First-principles data

- Np3NaK3Se8 (space group R-3m): r2SCAN+rVV10 nearest neighbours (Np–Se) 2.81 Å, nearest neighbours (Na–Se) 2.99 Å, nearest neighbours (K–Se) 3.24 Å
- Pt3Pd3B2 (space group Cmcm): DFT (r2SCAN) nearest neighbours (Pd–B) 2.09 Å, nearest neighbours (Pt–B) 2.12 Å
- GdCuO2 (space group R-3m): DFT (r2SCAN) net moment 0.0 μB/atom
- InZnPdBa (space group R3m): DFT (r2SCAN) nearest neighbours (Pd–Zn) 2.62 Å, nearest neighbours (Zn–In) 2.81 Å, nearest neighbours (Ba–In) 3.51 Å
- CrLi2S3 (space group C2/c): DFT (r2SCAN) magnetisation 0.25 T, spin polarisation at Fermi level 80 %
- Sc8CP3Te3 (space group R-3m): DFT (r2SCAN) mean interband ε2 from 800 to 2500 nm 7.0
- Pt6NiV2 (space group Fmmm): DFT (r2SCAN) field gradient Vzz (V) -1.74 ×10²¹ V/m², field gradient's asymmetry (V) 0.55, quadrupole coupling size (V) 2.19 MHz, highest NQR line (V) 0.454 MHz, field gradient Vzz (Ni) 1.16 ×10²¹ V/m², field gradient's asymmetry (Ni) 0.49
- SnSc3Te2 (space group C2/m): r2SCAN+rVV10 mean Bader basin volume (Sc) 12.5 Å³, mean Bader basin volume (Sn) 38.0 Å³, mean Bader basin volume (Te) 38.2 Å³